{"formula": "CO₂", "sg": "P4₂/mnm", "xc": "LDA", "average electron effective mass [m_e]": 0.84}
{"formula": "HfSn2S4Se2", "sg": "P-3m1", "xc": "TASK", "average electron effective mass [m_e]": 0.47}
{"formula": "Cd₂PbTe₃", "sg": "P3m1", "xc": "GLLB-SC", "average electron effective mass [m_e]": 0.20}
{"formula": "Al₃O₇Sb", "sg": "R3m", "case": "constrained to the Al₃PO₇ lattice", "xc": "r²SCAN", "average electron effective mass [m_e]": 0.56}
{"formula": "wolframite InTaO4", "sg": "P2/c", "case": "+2% biaxial strain in the (010) plane, other dimensions held", "xc": "r²SCAN", "average electron effective mass [m_e]": 1.04}
{"formula": "K2NiF4-type Ca₂GeO₄", "sg": "I4/mmm", "xc": "TASK", "average electron effective mass [m_e]": 0.49}
{"formula": "HNaS", "sg": "Aem2", "case": "constrained to the AgHS lattice", "xc": "LDA", "average electron effective mass [m_e]": 0.34}
{"formula": "BaZn2As2", "sg": "P-3m1", "case": "-1% biaxial strain in the (0001) plane", "xc": "PBEsol", "remark": "doubtful: the gap is so narrow that the bands may be inverted", "average electron effective mass [m_e]": 0.10}
{"formula": "As₄BaCaMg₄", "sg": "Cmme", "xc": "r2SCAN+D3(BJ)", "average electron effective mass [m_e]": 0.28}
{"formula": "AgSeTeY", "sg": "P2/m", "xc": "SCAN+rVV10", "average electron effective mass [m_e]": 0.33}
{"formula": "Mg3Cd3S4Se2", "sg": "P3m1", "case": "+3% biaxial strain in the (0001) plane, other dimensions held", "xc": "r²SCAN", "average electron effective mass [m_e]": 0.21}
{"formula": "Ge₃Se₃SnTe", "sg": "Pm", "case": "biaxial ε∥ = +1.2%, (001) plane", "xc": "r2SCAN+rVV10", "average electron effective mass [m_e]": 0.25}
{"formula": "HfSe₆Zr₂", "sg": "P3̄1c", "case": "biaxial ε∥ = +1%, (0001) plane", "xc": "HLE17", "average electron effective mass [m_e]": 0.66}
{"formula": "Li2BaSnSTeSe2", "sg": "Cm", "xc": "r²SCAN", "average electron effective mass [m_e]": 0.45}
{"formula": "BaCuFSe", "sg": "P4/nmm", "xc": "HSE06", "average electron effective mass [m_e]": 0.41}
{"formula": "Cl₄H₂Sn₂", "sg": "P2₁/c", "xc": "LDA", "remark": "doubtful: it relaxed to a cell whose proportions differ from the given one's by over 8%", "average electron effective mass [m_e]": 1.55}